Computed values

clean anatase TiO₂(101) surface, O atom (bonded to Ru; one of 2 alike) of intact adsorbed RuO4, surface coverage 0.86 nm⁻² by r2SCAN ΔSCF on r2SCAN+rVV10 geometries (remark: its lab check passed, but had no case like this; less sure, as electrons probably drifted into a level that the hole pulls down) => O 1s BE (vs. E_vac of the adsorbate-free surface, one-point calibration to experiment) 537.93 eV, EB(O 1s) − EB(substrate O 1s) 2.34 eV, O 1s final-state shift vs. the substrate line -0.40 eV
(101)-oriented α-cristobalite SiO₂ with a single-silanol surface concentration of 4.9 × 10¹⁴ cm⁻², O atom (in C8H19HfN2O2; bonded to C and Hf; one of 2 alike) of the adsorbed product of the step O-Hf(NEtMe)3* + AcOH → O-Hf(NEtMe)2(OAc)* + HNEtMe (earlier: Hf(NEtMe)4 binds at O-H and loses NEtMe as HNEtMe), surface coverage 0.61 nm⁻² by HSE06 ΔSCF on r2SCAN+rVV10 geometries (remark: its lab check passed, but had no case like this; the product may have lower forms) => O 1s BE (vs. E_vac of the adsorbate-free surface, one-point calibration to experiment) 537.68 eV, EB(O 1s) − EB(substrate O 1s) -0.27 eV
hydroxylated (0001) surface of α-Al₂O₃ with a bridging OH density of 15.3 nm⁻², surface O atom (bonded to 2 Al, and to Al of the adsorbate; level with the adsorbate-free surface's top heavy atom) beside the adsorbed product of the step O-AlMeCl* + O3 → O-AlCl(OOOMe)* (earlier: AlMe2Cl monomer binds at O-H and loses Me as CH4), surface coverage 0.73 nm⁻² by HSE06 ΔSCF on r2SCAN+rVV10 geometries (remark: its lab check passed, but had no case like this; the product may have lower forms) => O 1s BE (vs. E_vac of the adsorbate-free surface, one-point calibration to experiment) 534.01 eV, EB(O 1s) − EB(substrate O 1s) -0.14 eV
hydroxylated monoclinic HfO2(001), with 7.6 bridging OH per nm², surface O atom (bonded to H and 2 Hf; donating an H bond to Br; 0.2 Å below the adsorbate-free surface's top heavy atom) beside reacted HBr (split into Br (on Hf) and H (on O)), coverage 0.95 per nm² by PBEsol ΔSCF on r2SCAN+rVV10 geometries (remark: its lab check passed, but had no case like this; other products may be lower) => O 1s BE (vs. E_vac of the adsorbate-free surface, one-point calibration to experiment) 536.78 eV, EB(O 1s) − EB(substrate O 1s) 1.38 eV